Calculated properties

Compound, System, Functional, Activation barrier from the adsorbed reactant [eV]
reaction Ni(CH3NC(CH2)NCH3)(Me-amd)* → Ni(Me-amd)* + CH3NC(CH2)NCH3* on Si-terminated NiSi2(111), "Me-amd: N,N'-dimethylacetamidinate", RPBE//rev-vdW-DF2, 0.17